First-principles data

We ran B3LYP-D4/C-PCM with 12 explicit outer waters on aqueous [Ni(C6H5N3)2(H2O)4]²⁺ (octahedral, triplet, ligand bound by 2 ring N, protonated at ring N ×2; ligand, in any protonation state: benzotriazole) and found that its mean bond length from Ni to the ligand's ring N is 2.080 Å, its mean bond length from Ni to water is 2.127 Å, its number of hydrogen bonds donated to the outer waters is 9 and its number of hydrogen bonds accepted from the outer waters is 4.